Simulation summary

GAM predicts that trigonal lanthanum yttrium sulfide La3YS6 (P3m1, #156) (biaxially strained by -1% in the (11-20) plane) has a strain energy of 1.335 meV atom⁻¹ and a mean in-plane stress σ∥ (positive = tensile) of -0.584 GPa.

Stillinger-Weber (force field) gives 15R-zinc(II) sulfide (+1.6% (0001) biaxial strain, out-of-plane dimension fixed) a strain energy of 4.914 meV atom⁻¹ and a mean in-plane stress σ∥ (positive = tensile) of 2.394 GPa.

MACE-MPA-0+D3(BJ) (machine-learned potential) gives MgZnO2 (R3m) (+2.4% biaxial strain in the (10-10) plane) a strain energy of 7.881 meV atom⁻¹ and a mean in-plane stress σ∥ (positive = tensile) of 4.353 GPa.

OFR2 gives tetragonal palladium monoxide (P42/mmc, #131) (+2% axial strain in the [001] direction) a strain energy of 2.858 meV atom⁻¹ and a uniaxial tensile stress (negative in compression) of 3.479 GPa.

r2SCAN+rVV10 gives monoclinic MgZnPbSnS4 (P2/m, #10) (+1.2% axial strain in the [010] direction) a strain energy of 0.634 meV atom⁻¹ and a uniaxial tensile stress (negative in compression) of 0.807 GPa.

MACE-MPA-0 (machine-learned potential) predicts that Si (Ia-3) (+3% uniaxial strain along [001]) has a strain energy of 5.857 meV atom⁻¹ and a uniaxial tensile stress (negative in compression) of 3.435 GPa.

AM05 predicts that Ga2Te5 (I4/m) (+2.4% uniaxial strain along [001]) has a strain energy of 2.991 meV atom⁻¹ and a uniaxial tensile stress (negative in compression) of 1.306 GPa.

PET-OMAD-S (machine-learned potential) gives HfAuAl (F-43m) (+1% biaxial strain in the (001) plane) a strain energy of 2.619 meV atom⁻¹ and a mean in-plane stress σ∥ (positive = tensile) of 2.100 GPa.